Computed values

AlGa2MgCa (100) surface in I-4m2, slab thickness = 8.5 Å
functional: HSE06
workfunction: 3.79 eV

Ga3PtNb2 in P63/mmc, neutral missing niobium atom (VNb), 36 atoms per supercell, pure elements as reference
functional: AM05
remark: doubtful: it includes the strain energy of another functional's geometry
formation enthalpy: 3.14 eV

PdCu2Pt3Rh3Ti3 in P-1
functional: r2SCAN
average DOS within approximately ±0.4 eV of the Fermi level: 0.352 states/eV per atom
G_Hill: 108.8 GPa
E_Hill: 281.9 GPa
TiRhPtPd–TiRhPtCu mixing energy (Pmmm endmembers as reference): -3.648 meV per atom
Poisson's ratio (Hill): 0.295
aggregate compressional wave velocity VP: 5.470 km/s

ordered HgS0.5Se0.25Te0.25 in Pmm2, neutral mercury antisite on the tellurium site (HgTe), 32 atoms per supercell, pure elements as reference
functional: r2SCAN+D4+SOC
remark: doubtful: it includes the strain energy of another functional's geometry
formation enthalpy: 1.10 eV

Mn4Pt2CuAg in C222
functional: optB86b-vdW
remark: not the ground state; doubtful: it includes the strain energy of another functional's geometry
heat of formation: 0.05 eV/atom

ordered Hf0.5Ti2.5NbN4 in I4/mmm, molybdenum on the titanium site (MoTi) (site 1 of 2), 1 out of 10
functional: PBEsol
ΔE_sub: 2.97 eV

PtSn3S5Se3 in Pm
functional: DD-RSH-CAM
theoretical max. energy gap near EF: 1.539 eV
theoretical electronic gap between occupied and empty levels: 1.539 eV

Sc3CF3 in R-3, 2D sheet, 2-layer
functional: HSE06+D3(BJ)
workfunction: 3.00 eV